Simulation summary

Task: estimate the r2SCAN+rVV10 and r2SCAN result for CdInSbTe [R3m].
Answer: average electronic dielectric constant 10.96

Q: What does r2SCAN+rVV10 and r2SCAN give for H5InO7P2 [P63mc]?
A: The average electronic dielectric constant is 2.58.

Task: estimate the r2SCAN result for Cd4MgO5 [I-4].
Answer: average electronic dielectric constant 5.20, mean static relative permittivity εs 10.0, mean polar phonon frequency 57 meV and ⟨ħω_ph⟩ 35 meV

Task: estimate the r2SCAN result for Cu2SiSe3 [Cc].
Answer: average electronic dielectric constant 10.30

Task: estimate the r2SCAN+rVV10 and r2SCAN result for Au2F12Sr [P-4m2].
Answer: average electronic dielectric constant 2.48

Q: What does r2SCAN give for Sr3Lu4O9 [R32]?
A: The average electronic dielectric constant is 3.75.

Task: estimate the r2SCAN+rVV10 and r2SCAN result for AgInSTe [Cc].
Answer: average electronic dielectric constant 8.27

Q: What does r2SCAN give for C2Mg [P42/mnm]?
A: The average electronic dielectric constant is 3.91.